First-principles data

PET-MAD-S 1.6 (machine-learned potential) gives Pb₂HgBeAs₄ [I4̄2m] (lattice parameters set to BeHgSn₂As₄ values) (remark: without LO-TO splitting) a highest-frequency Γ mode without LO–TO splitting of 528 cm-1. r2SCAN predicts that SrSiO3 [Pm-3m] (remark: without LO-TO splitting) has a highest-frequency Γ mode without LO–TO splitting of 635 cm-1.